First-principles data

| Crystal | Space group | Functional | Remark | Hole mass (harmonic mean over directions) [m_e] |
|---|---|---|---|---|
| K2SnBr4 | C2/m | TPSS | - | 0.965 |
| Cd4 Hg2 Se1 Te5 | P3m1, #156 | DFT-r2SCAN | - | 0.104 |
| Ag1 Mg1 Rb1 Te2 | I-4m2, #119 | mBEEF | doubtful | 0.880 |
| ordered Na₀.₅Li₁.₅Te | P-4m2, #115 | DFT-r2SCAN | - | 0.590 |